compound & symmetry & case & theory & remark & ²⁷Al isotropic hyperfine coupling constant [MHz] & b(²⁷Al) = (A_∥ − A_iso)/2 [MHz] \\
\hline
α-Al2O3 & R-3c & Re on Al's site, charge +2, spin 1, about C1 symmetry, nucleus: Al with 6 O at 1.81 to 2.05 Å, 2.9 Å from the atom with the most spin & HSE06 hybrid DFT & the isotropic part lacks core polarization & 8.72 & 0.96 \\